First-principles data

We ran PBE on the Fe-Ni compound Fe2Ni [P-3m1, No. 164] and found that its crystallographic density D_x is 8.172 g cm⁻³, its average nearest-neighbor distance is 2.521 Å, its cell parameter a is 2.525 Å, its c is 6.270 Å and its minimum nearest-neighbour distance for Ni is 2.521 Å.